First-principles data

Crystal  Space group  Case  lab value  Theory  Remark  Result
indium aluminum nitride (InAl₇N₈)  Cm, no. 8  Pdᵢ center, an ordered alloy  -  G0W0 from r2SCAN + r2SCAN relaxation energies  a lower state may be missing; less sure for a partly filled d or f shell; the host's gap may be too narrow; not converged with the cell's size; not checked against measurements  transition level above valence band (+1/0) 1.69 eV
cubic diamond (C)  -  Al_C-Si_C complex, in its lowest form at each charge  -  DD-r2SCAN  the pair may not be bound  transition level above valence band (+1/0) 2.83 eV; pressure coefficient of the transition level's height above the valence band (+1/0) 16 meV/GPa; pressure coefficient of the transition level's depth below the conduction band (+1/0) -10 meV/GPa
cubic GaAs  -  Ga_As center, in its lowest form at each charge  -  DFT (r2SCAN)  the spin is unsure  transition level above valence band (0/-1) 0.21 eV; pressure coefficient of the transition level's height above the valence band (0/-1) -7 meV/GPa; pressure coefficient of the transition level's depth below the conduction band (0/-1) 118 meV/GPa
anatase TiO2  I41/amd  vacancy of Ti, net spin 0 μB at charge -2 and 1 μB at charge -3, in a metastable form at charge -2  -  hybrid DFT (HSE06)  one charge is never the lowest (negative U)  transition level above valence band (-2/-3) 1.65 eV; transition level below conduction band (-2/-3) 2.02 eV
zircon (ZrSiO₄)  -  F_O-V_Zr complex, in its lowest form at each charge  -  hybrid DFT (HSE06)  not checked against measurements  transition level above valence band (-1/-3) 1.89 eV; pressure coefficient of the transition level's height above the valence band (-1/-3) 15 meV/GPa; pressure coefficient of the transition level's depth below the conduction band (-1/-3) 13 meV/GPa
HfSiO₄  I4₁/amd, no. 141  Ni_Hf center  -  hybrid DFT (HSE06)  less sure for a partly filled d or f shell; the host's gap may be too narrow; this method missed its lab check  transition level above valence band (+1/-1) 1.01 eV; transition level below conduction band (+1/-1) 6.24 eV; transition level above valence band (-1/-2) 1.62 eV; transition level below conduction band (-1/-2) 5.62 eV; transition level above valence band (-2/-3) 6.57 eV; transition level below conduction band (-2/-3) 0.68 eV
magnesium cadmium telluride (Mg₃CdTe₄)  P4̄3m, no. 215  Li_Cd center, an ordered alloy  -  DD-RSH-CAM  spin-orbit coupling matters here, and is left out; a lower state may be missing; this method missed its lab check  transition level above valence band (+1/-1) 0.57 eV; transition level below conduction band (+1/-1) 2.79 eV
cubic La2O3  Ia-3  interstitial Pd  -  DD-RSH-CAM  a lower state may be missing; the guest may have taken a host atom's site; less sure for a partly filled d or f shell; r2SCAN misplaces the host's 4f levels; the host's gap may be too wide; this method missed its lab check  transition level above valence band (0/-2) 5.18 eV; transition level below conduction band (0/-2) 1.04 eV; transition level above valence band (-2/-3) 5.69 eV; transition level below conduction band (-2/-3) 0.53 eV
gamma-InSe  -  Pdᵢ center  -  G0W0 from r2SCAN + r2SCAN+rVV10 relaxation energies  a lower state may be missing; less sure for a partly filled d or f shell; not converged with the cell's size; not checked against measurements  transition level above valence band (+1/0) 0.24 eV
Sb on Hf's site in free-standing monolayer 1T-HfS2  -  -  -  hybrid DFT (HSE06)  such values missed their lab check  transition level above valence band (+1/0) 0.83 eV; transition level below conduction band (+1/0) 1.36 eV; transition level relative to the vacuum level (+1/0) -6.23 eV; transition level above valence band (0/-1) 1.03 eV; transition level below conduction band (0/-1) 1.16 eV; transition level relative to the vacuum level (0/-1) -6.03 eV
monoclinic HfO₂  P2₁/c, no. 14  Sc_Hf-V_O complex, on the O site with 3 Hf neighbours at a mean 2.08 Å, net spin 1 μB at charge 0 and 0 μB at charge -1, in a metastable form at charge -1  -  DD-r2SCAN  -  transition level above valence band (0/-1) 5.11 eV; transition level below conduction band (0/-1) 1.47 eV
wurtzite GaN  P63mc  Os on Ga's site, in its lowest form at each charge  -  DFT (r2SCAN)  not checked against measurements  transition level above valence band (+2/+1) 0.62 eV; pressure coefficient of the transition level's height above the valence band (+2/+1) -9 meV/GPa; pressure coefficient of the transition level's depth below the conduction band (+2/+1) 45 meV/GPa
PbZrO3  Pbam  S on O's site, on the 4f site with 2 Zr neighbours at a mean 2.05 Å  -  r2SCAN with HSE06 band edges  an unsure finite-size correction; a lower state may be missing; the host's gap is unsure  transition level above valence band (+6/0) 1.03 eV; transition level below conduction band (+6/0) 2.82 eV
indium gallium zinc oxide (InGaZnO₄)  P2/m, no. 10  Sn_Ga-W_In complex, with its cations ordered, on the In site with 6 O neighbours at a mean 2.19 Å, net spin 1 μB at charge +3 and 2 μB at charge +2  -  DFT (r2SCAN)  the same atoms are lower as another defect; the pair isn't bound at some charges; this method missed its lab check  transition level above valence band (+3/+2) 1.48 eV; transition level below conduction band (+3/+2) 0.31 eV
trigonal YOF  -  Niᵢ center  -  G0W0 from r2SCAN + r2SCAN relaxation energies  a lower state may be missing; less sure for a partly filled d or f shell; the host's gap may be too narrow; not converged with the cell's size; not checked against measurements  transition level above valence band (+1/0) 5.19 eV
Ge₄Se₃S  P1̄, no. 2  P_Se center, an ordered alloy, on the 2i site with 3 Ge neighbours at a mean 2.56 Å  -  DD-RSH-CAM  a charge may not be stable; this method missed its lab check  transition level above valence band (+1/-1) 0.06 eV; transition level below conduction band (+1/-1) 1.35 eV
monoclinic ZrO₂  P2₁/c, no. 14  C_O center, on the O site with 3 Zr neighbours at a mean 2.09 Å, net spin 1 μB at charge +1 and 0 μB at charge 0, in a metastable form at charge 0  -  hybrid DFT (HSE06)  one charge is never the lowest (negative U)  transition level above valence band (+1/0) 3.49 eV; transition level below conduction band (+1/0) 1.80 eV
a-SiOₓ with x = 1.5 and one extra Ag atom  -  mean over cells' lowest sites  -  DFT (r2SCAN)  not checked against measurements; the glass is a bond-switching model; charge or spin leaves the guest in some cells  transition level above valence band (+1/0) 1.42 eV; transition level above valence band (0/-1) 2.17 eV
4H-SiC  -  C_Si-F_C complex, on the hexagonal site of Si and the quasi-cubic site of C, net spin 1 μB at charge +2 and 0 μB at charge +1  -  DD-r2SCAN  may be a broken-symmetry spin state  transition level above valence band (+2/+1) 1.88 eV; transition level below conduction band (+2/+1) 1.62 eV
B interstitial within a freestanding 1T-SnS₂ monolayer  -  -  -  hybrid DFT (HSE06)  the defect holds the carrier little better than the perfect sheet does; a charge is only barely stable; such values missed their lab check  transition level above valence band (+2/+1) 0.13 eV; transition level below conduction band (+2/+1) 2.39 eV; transition level relative to the vacuum level (+2/+1) -7.31 eV
magnesium zinc selenide (MgZn₇Se₈)  F4̄3m, no. 216  Pᵢ center, an ordered alloy  -  r2SCAN with HSE06 band edges  a lower state may be missing; the guest may have taken a host atom's site; a charge may not be stable; an unsure finite-size correction; the host's gap may be too narrow  transition level above valence band (+3/+1) 0.24 eV; transition level below conduction band (+3/+1) 2.25 eV
zinc-blende GaP  F4̄3m, no. 216  Ti_Ga center, net spin 0 μB at charge +1 and 1 μB at charge 0  GaP (F-43m): defect level above the valence band = 1 eV (for Ti, donor, Ti3+/Ti4+, Ga site, capacitance spectroscopy)  hybrid DFT (HSE06)  -  transition level above valence band (+1/0) 0.57 eV; transition level below conduction band (+1/0) 1.69 eV
argutite (GeO₂)  -  Ptᵢ center  -  DD-RSH-CAM  a lower state may be missing; spin-orbit coupling matters here, and is left out; less sure for a partly filled d or f shell; a charge may not be stable; the host's gap may be too wide; this method missed its lab check  transition level above valence band (+4/+3) 2.53 eV; transition level below conduction band (+4/+3) 2.67 eV; transition level above valence band (+3/+2) 2.53 eV; transition level below conduction band (+3/+2) 2.66 eV
B-Nb₂O₅  C2/c, no. 15  Wᵢ center  -  r2SCAN with HSE06 band edges  a lower state may be missing; spin-orbit coupling matters here, and is left out; less sure for a partly filled d or f shell; the host's gap is unsure; the guest may have taken a host atom's site  transition level above valence band (+4/+2) 3.18 eV; transition level below conduction band (+4/+2) 0.88 eV
magnesium zinc selenide (MgZn₃Se₄)  P4̄3m, no. 215  Er_Mg center, an ordered alloy  -  r2SCAN with HSE06 band edges + a hydrogenic model with r2SCAN's band mass  the host's gap may be too narrow; this method missed its lab check; 4f levels left out  transition level above valence band (+1/0) 2.61 eV; transition level below conduction band (+1/0) 0.03 eV
cristobalite-like GeSe2  I-42d  Pb on Ge's site  -  DD-RSH-CAM  spin-orbit coupling matters here, and is left out; a charge may not be stable  transition level above valence band (+2/0) 0.12 eV; transition level below conduction band (+2/0) 2.73 eV
luzonite Ga₃AlAs₄  P4̄3m, no. 215  Sb_Ga center, an ordered alloy  -  G0W0 from r2SCAN + r2SCAN relaxation energies  not converged with the cell's size; not checked against measurements  transition level above valence band (+2/+1) 0.85 eV; transition level above valence band (+1/0) 1.25 eV
an extra Ni atom in amorphous SiO2 of ordinary density, built by bond switching  -  mean over cells' lowest sites  -  DD-PBE0 on r2SCAN geometries  not checked against measurements; the glass is a bond-switching model  transition level above valence band (+2/+1) 4.65 eV; transition level above valence band (+1/-1) 7.47 eV
fluorite CaF₂  -  Hᵢ center, net spin 1 μB at charge 0 and 0 μB at charge -1  -  DFT (r2SCAN)  one charge is never the lowest (negative U); this method missed its lab check  transition level above valence band (0/-1) 4.67 eV; transition level below conduction band (0/-1) 3.37 eV
monolayer penta-PdSe₂ (free-standing) containing As_Se  -  -  -  r2SCAN+rVV10  such values missed their lab check  transition level above valence band (+1/0) -0.18 eV; transition level below conduction band (+1/0) 1.79 eV; transition level relative to the vacuum level (+1/0) -5.79 eV; transition level above valence band (0/-1) 1.03 eV; transition level below conduction band (0/-1) 0.58 eV; transition level relative to the vacuum level (0/-1) -4.58 eV
gallium aluminum antimonide (GaAlSb₂)  P4̄m2, no. 115  Ir_Al center, an ordered alloy  -  G0W0 from r2SCAN + r2SCAN+rVV10 relaxation energies  spin-orbit coupling matters here, and is left out; less sure for a partly filled d or f shell; a lower state may be missing; not converged with the cell's size; not checked against measurements  transition level above valence band (+1/0) 0.48 eV; transition level above valence band (0/-1) 0.83 eV
CuAu-I ordered InGaAs₂  P4̄m2, no. 115  Ir_Ga center, an ordered alloy, in its lowest form at each charge  -  DFT (r2SCAN)  not checked against measurements  transition level above valence band (+2/+1) 0.06 eV; pressure coefficient of the transition level's height above the valence band (+2/+1) -18 meV/GPa; pressure coefficient of the transition level's depth below the conduction band (+2/+1) 114 meV/GPa